Task: estimate the LAK on r²SCAN geometries result for an O atom (bonded to 2 In and 1 Ga; to 2 In and 2 Ga without the defect; 2.94 Å from the defect) at interstitial H (charge -1; as a hydroxyl; nearest metals Ga at 2.5 Å, In at 2.7 Å, Ga at 2.7 Å, In at 2.9 Å and Ga at 3.1 Å) in amorphous oxide with a metal composition of In:Ga:Zn = 3:1:1 (remark: such values missed their lab check; a learned potential made the glass; it may ionize in a larger cell; metals trap two of the electrons, and in HSE06 such forms are almost never as stable as charge +1; includes a lasting rearrangement of the glass).
Answer: ¹⁷O QCC (C_Q) 3.24 MHz

Task: estimate the rev-vdW-DF2 result for the band of the skeletal bend at N bonded to two C and two Ga (mixed with the skeletal bend at Ga bonded to four N; the lower in wavenumber of 2 such; one mode per cell) at the reacting site after the step Hf(NMe2)4 → Hf(NMe2)3* + NMe2* on bare GaN(10-10) (cell area 1.0 nm²) (remark: not checked against measurements; the product may have lower forms).
Answer: IIR per cell (E ⊥ surface) 0.0 km/mol

Q: What does LAK on r²SCAN geometries give for SnO2 (P42/mnm) with Se on 4.17% of the Sn sites (1.1×10²¹ cm⁻³) (periodic array of neutral dopants, at the undoped r2SCAN lattice, no spin-orbit coupling) (remark: not checked against measurements)?
A: The CB group velocity divided by that of the pristine host, corrected for supercell folding and taken at the level one electron per impurity atom would reach is 0.91, the unfolded conduction band (CB) weight at the Fermi level for an electron density equal to the dopant density is 86 %, the relative Se weight in conduction-band states at the one-electron-per-dopant filling level is 2.7 % and the wavefunction weight of the undoped conduction band on the replaced atom, at the nominal Fermi level for one electron per impurity atom is 2.3 %.

Q: What does rev-vdW-DF2 give for the reaction RhCl3* → RhCl2* + Cl* on Rh(111) precovered with 11.9 H per nm² (1.01 nm² cell) (remark: this method missed its lab check on clean surfaces' barriers; the clean surface's value is doubtful)?
A: The ΔEa,app (covered − clean), with gas-phase reference states is 1.04 eV.

Task: estimate the rev-vdW-DF2 on r²SCAN+rVV10 geometries result for the reaction Si-O + HCl → Si-Cl + H-O of one molecule with one Si-O bond in borosilicate glass with four B to 15 Si (modelled as Si30B8O72) (at one 1.62 Å bond picked for a low transition state, with the attacked Si bonded to 4 O, and the leaving O to 1 B and 1 Si at an angle of 136° to the bond) (remark: barely checked against measurements; the glass is a bond-switching model; probably about 0.2 eV too low, to judge by coupled cluster on molecules).
Answer: reaction barrier measured from the free molecule and the empty glass 0.70 eV and activation barrier ΔE‡ referenced to the molecule's most stable precursor state at the bond 0.96 eV

Task: estimate the r²SCAN + transition-state theory result for H_i in amorphous InGaZnO4 with a low mass density of 5.24 g/cm³ (model 5 (168 atoms/cell)) (remark: a learned potential made the glass; the activation energy is too high, to judge by measurements).
Answer: log10 of the diffusion pre-exponential factor D0 in cm²/s, charge state +1, 100 to 400 °C -1.8

Task: estimate the G0W0@ωB97X-D3(BJ)//ωB97X-D3(BJ) result for gaseous MgClI (name: chloroiodomagnesium) (remark: not checked against measurements).
Answer: vertical ionization energy from occupied level 2 (counted from the HOMO, degenerate levels as one) 11.3 eV, vertical ionization energy from occupied level 3 (counted from the HOMO, degenerate levels as one) 11.8 eV, vertical ionization energy from occupied level 4 (counted from the HOMO, degenerate levels as one) 13.0 eV, vertical ionization energy from occupied level 5 (counted from the HOMO, degenerate levels as one) 20.9 eV and vertical ionization energy from occupied level 6 (counted from the HOMO, degenerate levels as one) 24.3 eV

Task: estimate the HSE06 on r²SCAN geometries result for a Zn atom (bonded to 4 O and 1 H; to 4 O without the defect; 1.75 Å from the defect) at an O vacancy with one H 4.8 Å away (charge -1; as H on metal; the missing O was bonded to 1 In and 2 Zn; the metals nearest to the vacant site are In at 1.4 Å, Zn at 2.0 Å, Zn at 2.5 Å, Zn at 3.1 Å and Zn at 3.3 Å) in amorphous oxide with a metal composition of In:Ga:Zn = 1:1:2 (remark: such values missed their lab check; a learned potential made the glass; metals trap two of the electrons, and in HSE06 such forms are almost never as stable as charge +1).
Answer: zinc-67 quadrupolar coupling C_Q -16.5 MHz

Q: What does r²SCAN give for a Ga atom (bonded to 4 O; 2.52 Å from the defect) at an O vacancy (charge +2; the missing O was bonded to 2 Ga and 1 Zn; nearest metals Ga at 2.3 Å, Ga at 2.5 Å, Ga at 2.6 Å, Zn at 3.1 Å and Ga at 3.4 Å) in non-crystalline Ga-Zn oxide of metal composition Ga:Zn = 2:1 (remark: such values missed their lab check; a learned potential made the glass)?
A: The ⁷¹Ga NMR quadrupolar coupling parameter C_Q is -11.3 MHz and the quadrupolar asymmetry parameter ηQ is 0.80.

Task: estimate the r²SCAN result for a Zn atom (with a share of the trapped electrons; neighbours O at 1.95 and 2.05 Å; H at 1.69 Å; nearest metal In at 2.54 Å; 1.69 Å from the defect) at an O vacancy with one H 2.2 Å away (charge -1; as H on metal; the missing O was bonded to 2 In and 1 Zn; the metals nearest to the vacant site are Zn at 1.7 Å, In at 2.0 Å, In at 2.4 Å, Zn at 2.9 Å and Ga at 3.5 Å) in amorphous oxide with a metal composition of In:Ga:Zn = 2:1:2 (remark: a learned potential made the glass; metals trap two of the electrons, and in HSE06 such forms are almost never as stable as charge +1).
Answer: additional s electron count in the atom's sphere compared with its defect-free value 0.10

Task: estimate the ωB97M-V/SMD//B3LYP-D4 result for the aqueous reaction H2O2 + Ga(NH2)2(NH3)(NHGa(NH2)2(NH3)) → Ga(NH2)2(NH3)(OOH) + Ga(NH2)3(NH3) (undissociated molecules at 1 mol/L in pure water, no explicit solvent) (remark: checked against only a few measurements).
Answer: free energy of reaction ΔGr (T = 25 °C) -18.2 kJ mol⁻¹ and electronic energy of reaction -10.2 kJ mol⁻¹

Q: What does LAK on r²SCAN geometries give for an O atom (bonded to 4 Zn; 2.96 Å from the defect) at interstitial H (charge -1; as a hydroxyl; nearest metals Zn at 2.4 Å, Zn at 2.4 Å, Zn at 2.7 Å, Zn at 2.8 Å and Zn at 2.9 Å) in non-crystalline In-Zn oxide of metal composition In:Zn = 1:3 (remark: such values missed their lab check; a learned potential made the glass; it may ionize in a larger cell; metals trap two of the electrons, and in HSE06 such forms are almost never as stable as charge +1; includes a lasting rearrangement of the glass)?
A: The ¹⁷O QCC (C_Q) is -2.07 MHz.

Task: estimate the DD-PBE0 on HSE06 geometries result for tantalum replacing hafnium complexed with zirconium replacing hafnium (Ta_Hf–Zr_Hf) in monoclinic HfO2 (P21/c) (charge 0, spin 1/2, about C1 symmetry, nucleus: Hf with 7 O at 2.04 to 2.25 Å, 3.42 Å from the atom with the most spin).
Answer: Voronoi atomic spin population ρ 0.009 electrons

Task: estimate the GGA-PBEsol result for the band of the O-H stretch of weakly hydrogen-bonded OH bonded to Si (the lower in wavenumber of 2 such; one mode per cell) at the reacting site before the step O-H* + Ru(EtCp)(dmpd) → O-Ru(EtCp)* + Hdmpd (dmpd = 2,4-dimethylpentadienyl) on α-cristobalite SiO2(101) with 4.9 single silanols per nm² (1.6 nm² cell) (remark: such values missed their lab check in r2SCAN+rVV10).
Answer: ν̃_harm 3493 cm-1

Task: estimate the r²SCAN+rVV10 result for the band of the scissor of NH2 bonded to Si (2 modes per cell) at the reacting site after the step N-H* + Si(nPr)(OMe)3 → N-Si(nPr)(OMe)2* + MeOH on β-phase Si3N4 (0001) surface with areal densities of 6.0 NH2/nm² and 6.0 NH/nm² (cell area 1.5 nm²) (remark: such values missed their lab check in r2SCAN+rVV10; the product may have lower forms).
Answer: intensity-weighted mean harmonic frequency 1529 cm-1 and harmonic band position after H → D exchange 1148 cm-1

Q: What does HSE06 on r²SCAN geometries give for an excess Fe atom dissolved in fluorosilicate glass (SiOF) at 7% F (EF at midgap) (remark: not checked against measurements; the glass is a bond-switching model)?
A: The energetically favored charge state is 1 e.

Q: What does HSE06 on r²SCAN geometries give for an O atom (neighbours Ga at 1.88 Å (which has 3 O), Zn at 1.92 Å (4 O), In at 2.09 Å (5 O); 2.92 Å from the defect) at an O vacancy (charge 0; the missing O was bonded to 3 Ga and 1 Zn; nearest metals Ga at 1.4 Å, Ga at 1.8 Å, Ga at 2.4 Å, Zn at 2.5 Å and Ga at 3.7 Å) in amorphous oxide with a metal composition of In:Ga:Zn = 1:4:1 (remark: such values missed their lab check; a learned potential made the glass)?
A: The ¹⁷O QCC (C_Q) is 5.48 MHz and the quadrupolar asymmetry parameter ηQ is 0.50.

Q: What does ωB97M-V/SMD//B3LYP-D4 give for the aqueous cleavage of the Si-N bond of Si(OSiH3)(NH2)2-NHSiH3 (a cluster model of silicon oxynitride) by water (helped by NH3) (3 further explicit waters, etchant at 1 mol/L, associative path) (remark: this method missed its lab check)?
A: The relative electronic energy of intermediate 3 (adduct, separated reactants as zero) is -82.4 kJ mol⁻¹, the ΔE_elec of hydrogen-transfer TS4 relative to infinitely separated reactants is -27.8 kJ mol⁻¹, the E(adduct INT4) − E(separated reactants) is -31.0 kJ mol⁻¹, the TS5 (H transfer) ΔEel vs. infinitely separated reactants is -29.7 kJ mol⁻¹, the relative electronic energy of adduct IM5 (separated reactants as zero) is -46.3 kJ mol⁻¹ and the ΔE(TS6) relative to separated reactants, Si-N bond cleavage is -39.7 kJ mol⁻¹.

Task: estimate the r²SCAN on HSE06 geometries result for nitrogen replacing arsenic complexed with tin replacing gallium (N_As–Sn_Ga) in GaAs (charge 0, spin 1/2, about C3v symmetry, nucleus: Ga with 4 As at 2.45 to 2.47 Å, 5.95 Å from the atom with the most spin, mean of 3 alike) (remark: a mean over unlike nuclei or directions).
Answer: Voronoi atomic spin population ρ 0.006 electrons

Q: What does PBE0-D3(BJ)/SMD//B3LYP-D4 give for the aqueous cleavage of the Si-Si bond of SiF-Si at a corner of a ten-atom cage cut from silicon and capped with H, as on a (111) face (a cluster model of silicon) by water (helped by H3PO4) (explicit solvation by 3 further H2O, 1 mol dm⁻³ etchant, by an associative mechanism) (remark: this method missed its lab check)?
A: The ΔG of the reactant complex vs. separated reactants (25 °C) is 24.4 kJ mol⁻¹, the ΔG‡(TS1) vs. separated reactants (Si–O formation, 25 °C) is 91.1 kJ mol⁻¹, the G(adduct intermediate) − G(separated reactants) at 25 °C is 76.1 kJ mol⁻¹, the ΔG(25 °C) for separated reactants → TS2 (2 H transfers accompanying Si–Si cleavage) is 106.1 kJ mol⁻¹ and the ΔG(separated reactants → product complex) at 25 °C is -34.6 kJ mol⁻¹.

Q: What does PBEsol on HSE06 geometries give for osmium replacing aluminum (Os_Al) in sapphire (Al2O3) (charge 0, spin 1/2, about C3 symmetry, nucleus: Al with 6 O at 1.85 to 1.99 Å, 3.55 Å from the atom with the most spin, mean of 3 alike)?
A: The ²⁷Al CQ is -3.49 MHz and the Voronoi atomic spin population ρ is 0.002 electrons.

Q: What does TASK on r²SCAN+rVV10 geometries give for an MFM capacitor at 0 V (ferroelectric: Pca21 Hf0.5Zr0.5O2 (001), both electrodes: Si-terminated CoSi2 (001)) (abrupt-interface monodomain model, ordered alloy, film thickness of 8 cation sheets, CoSi2 in the fluorite structure epitaxially strained to the film, P vs. cubic fluorite) (remark: the same calculation in r2SCAN+rVV10 missed its lab check; the electrode is strained by up to 5.1%; includes any change in the interface's bonding)?
A: The Φn(P away from electrode) − Φn(P toward electrode) is 0.00 eV.

Task: estimate the PBEsol on HSE06 geometries result for an O vacancy (charge 0; 1.0 Å into the amorphous SiO2 from the interface; nearest its centre are Si at 1.2 Å, Si at 1.4 Å and O at 2.2 Å) in a stack of SiO2 on (111)-oriented Si (remark: atoms' shifts narrowly missed their lab check; one small model of the interface).
Answer: defect-induced Si 2p core-level binding energy shift (initial-state approximation, mean of 2 atoms at 3.9 Å from the defect centre) -0.01 eV and Si 2p ΔBE due to the defect (initial state, single atom, r = 4.0 Å from the defect centre) -0.01 eV

Task: estimate the RPBE result for Cl segregated to the coincidence interface between Ru(0001) and N-terminated TaN(0001) in the WC structure (1 solute per 1.01 nm², 16:13 surface unit cell match, twist angle 13.9°, TaN strain 2.2% and 2.2%) (remark: the same calculation in r2SCAN missed its lab check; an idealized interface, with no sites tried inside the TaN; the fracture surfaces are metastable).
Answer: ΔW_sep per solute atom (Rice-Wang), solute on the Ru fracture surface, negative for embrittlement -3.86 eV